DFT results

tetragonal TiTaSb in I4/mmm, (1 0 0)-oriented surface, 8.0-Å-thick slab by HISS -> density of states within about 0.2 eV of the Fermi level 0.464 states/eV per atom
EuF3 in Pnma, (010) surface, 10.5 Å film by HSE06 (remark: doubtful) -> ionization potential 10.4 eV